Simulation summary

TaRh2Zn [I4/mmm], Ga substituting for Zn, 1 in 8; DFT-PBEsol; substitution energy: -0.42 eV
(010) ordered Mg₀.₅Cd₀.₅Se₀.₅Te₀.₅ surface [Cc], 4.4 Å film; DFT-r2SCAN; ionization potential: 6.12 eV